First-principles data

amorphous Zn2SiO4 network, reaction Zn-O + H2 → Zn-H + H-O of one molecule with one Zn-O bond, one scissile bond of 3.4 Å picked for a low-energy TS, attacked Zn centre bearing 3 O, departing O bearing 1 Si and 1 Zn at 107° and 120° to the scissile bond | r2SCAN on r2SCAN+rVV10 geometries (remark: not checked against measurements; a learned potential made the glass; other bonds change too; the search is unsure in glasses with a metal; counted from a lower form of the glass) | reactant complex energy with respect to the isolated molecule and the empty glass 0.02 eV
Mo replacing Ni at the Σ5 (310) symmetric tilt boundary about [001] in fluorite-structured NiSi2, A = 0.92 nm² per solute | RPBE (remark: not checked against measurements; may depend strongly on the coverage; the fracture surfaces are metastable; the cut leaves faces that lie above the crystal's plain ones) | effect of solute on work of separation, per solute atom, Rice-Wang (positive = cohesion-enhancing, negative = embrittling), ground-state solute site on either fracture surface -0.07 eV
In (indium metal) in I4/mmm, #139, bct structure, shear on the (011) plane in the [11-1] direction, remaining stresses relaxed to zero | DFT (PBEsol) (remark: in r2SCAN the structure is unstable, or nearly so, even before it's strained; so low a stress is rough, and there may be a later peak) | shear component of the Cauchy stress at an imposed shear strain of 1.4% 0.05 GPa | shear component of the Cauchy stress at an imposed shear strain of 3.5% 0.06 GPa
orthorhombic antipolar HfO2 (space group No. 61, Pbca) containing lanthanum on 6.25% and niobium on 6.25% of its cation sites, lattice-matched to the polar phase's (001) plane under -2% biaxial strain, own minimum-energy orientation, cation disorder from a single Hf28La2Nb2O64 SQS | HSE06 on r2SCAN+rVV10 geometries (remark: not checked against measurements) | calculated band-gap energy (counting any defect levels) 4.50 eV